Computed values

We ran r2SCAN+U on Ba4SrFeW2O12 [C2/m] and found that its average volume per atom is 14.8 A^3/atom. We ran perturbation theory (r2SCAN) on TlBiS4 [Ibca] (temperature: 900, bands: hse06, carriers: electrons, doping: 19) and found that its AMSET input high-frequency relative permittivity is 10.9.